DFT results

Formula & System & Method & Remark & Result \\
\hline
α-cristobalite SiO2(101) with 4.9 single silanols per nm² & band of the Si-O stretch of OH bonded to Si (3 modes per cell) at the reacting site after the step Si-O-H* + HfCl4 → Si-O-HfCl3* + HCl (earlier: SiCl4 binds at O-H and loses Cl as HCl, then H2O replaces the grafted group's Cl with OH, releasing HCl (three times)), 1.6 nm² cell & rev-vdW-DF2 & not checked against measurements; the product may have lower forms & surface-normal component of the infrared intensity per cell 190 km/mol \\
interstitial O near the interface of amorphous HfO2 on amorphous InGaZnO4 & 1.1 Å into the amorphous HfO2 from interface 2, bonded to 1 Hf + 1 O + 1 Zn at charge +2, bonded to 3 Hf at charge -2 & DFT-HSE06 & one site in one model; its depth differs with its charge & net spin magnetic moment in charge state +2 0.00 μB; distance from the O atom to its nearest bonded neighbour, O, charge state +2 1.436 Å; IAO partial charge on O (charge state +2) -0.55 e \\
reaction Si$_2$H$_6$* + Cl* → SiH$_3$SiH$_2$* + HCl* on the Si/Ti-terminated Ti$_5$Si$_3$(0001) surface & - & RPBE//rev-vdW-DF2 & not checked against measurements; the program warned about an electronic state & reaction energy for separately adsorbed reactants and products 2.21 eV \\
a-In–Ga–Zn–O with cation ratio In:Ga:Zn = 4:1:1 & metal with a share of the trapped electrons at an O vacancy (charge 0) & DFT-r2SCAN & such values missed their lab check, which had only other elements; a learned potential made the glass; some sites may ionize in a larger cell; some sites aren't minima in HSE06; some sites include a lasting rearrangement of the glass & ¹¹⁵In C_Q magnitude (mean of the 7 sites with 5 O neighbors) 183 MHz \\
elementary step CH$_3$OH* → CH$_3$O* + H* on Cl-covered Ru(0001) with 5.9 preadsorbed Cl atoms per nm² & 1.02 nm² of surface per periodic cell & rev-vdW-DF2 & - & d$_{TS}$(O-H), breaking bond 1.45 Å; absolute value of the transition-state imaginary frequency, frozen slab 1132 cm^-1; net Bader charge of the adsorbate at the transition state -0.32 e; ZPE correction to E$_a$,fwd -0.24 eV \\
H$_2$F$_3$⁻-induced splitting of the Si–N bond of the water-solvated silicon nitride cluster Si(NHSiH$_3$)(NH$_2$)$_2$-NHSiH$_3$ & 3 additional explicit water molecules, 1 M etchant, associative mechanism & r2SCAN-D4/SMD//B3LYP-D4 & this method missed its lab check & ΔG of the reactant complex vs. separated reactants (25 °C) -8.2 kJ mol⁻¹; activation free energy from the separated reactants to the first transition state (Si–F bond formation) at 25 °C 16.0 kJ mol⁻¹; Gibbs free energy of the first intermediate (adduct) relative to the separated reactants at 25 °C -47.9 kJ mol⁻¹; TS2 free energy vs. free reactants (2 H transfers, 25 °C) -37.4 kJ mol⁻¹; relative Gibbs energy of the adduct INT2 (25 °C, separated reactants as zero) -63.2 kJ mol⁻¹; Gibbs free energy of TS3 (Si-F bond formation) relative to the separated reactants at 25 °C -18.9 kJ mol⁻¹ \\
transition state of the gas-phase ligand exchange TiH(N(CH3)2)2Cl + SiH4 → TiH2(N(CH3)2)2 + SiH3Cl & singlet pathway, elementary step 1 of 2 & ωB97X-D3(BJ) & - & length of the Ti–Cl bond that is cleaved in the reaction 2.52 Å; Mayer bond order of the Ti–Cl bond broken in the reaction 0.48; length of the Si–H bond that is cleaved in the reaction 1.71 Å; Mayer bond order of the Si–H bond broken in the reaction 0.45; Ti-H bond distance (bond that forms during the reaction) 1.80 Å; Ti-H Mayer bond order (bond formed by the reaction) 0.48 \\
wurtzite aluminium nitride & Zn$_\text{Al}$–Zr$_\text{Al}$ pair, charge 0, atom: N with 2 Al at 1.86 Å, 1 Zr at 2.01 Å and 1 Zn at 2.06 Å, 2.0 Å from the defect & DFT-r2SCAN & - & net Bader charge on N in the ground state -2.03 e; shift in the QTAIM atomic charge of N from its value in the defect-free crystal 0.38 e \\
antipolar o-ZrO$_2$ (Pbca) with 3.12% of cation sites occupied by Zn and 3.12% by W & unstressed, disorder represented by a single Zr$_{30}$ZnWO$_{64}$ quasirandom cell & r2SCAN+rVV10 & - & mean Zn charge state from Bader partitioning, positive for electron loss 1.42 e; mean Zr charge state from Bader partitioning, positive for electron loss 2.69 e; mean W charge state from Bader partitioning, positive for electron loss 3.14 e; mean O charge state from Bader partitioning, positive for electron loss -1.33 e \\
Cu(P(CH3)3)(acac) adsorbed on Al-terminated θ-CuAl2(001) precovered with 8.2 O per nm² & 1.83 nm² cell, acac: acetylacetonate & rev-vdW-DF2 & the surface itself rearranges; the layer rearranges into a lower form than its reference; it may split as it lands; the search may have missed a lower arrangement of the layer & net Bader charge of the adsorbate -2.01 e; Δφ on adsorption -0.76 eV; wavenumber of the stiffest harmonic adsorbate mode 3048 cm^-1 \\
bare α-Al2O3(0001) & surface O atom (bonded to 2 Al, and to C of the adsorbate; 0.2 Å above the adsorbate-free surface's top heavy atom) beside intact adsorbed COS, coverage 0.73 per nm² & HSE06 ΔSCF on r2SCAN+rVV10 geometries & its lab check passed, but had no case like this & BE(O 1s) relative to E$_{vac}$ of the surface prior to adsorption (single-line experimental calibration) 538.17 eV; O 1s relative binding energy (substrate line set to zero) 2.94 eV \\
rutile (titanium(IV) oxide) & Mn$_\text{Ti}$ defect, μ$_{tot}$(q = -1) = 4 μB, μ$_{tot}$(q = -2) = 5 μB & r2SCAN + one-dimensional multiphonon theory with HSE06 coupling & the carrier changes its orbital on the way; depends on the cell's size; from an extrapolated curve; such values missed their lab check badly, and real capture can be far faster & direct NMP electron capture cross section, 300 K, charge state -1 4.1e-17 cm² \\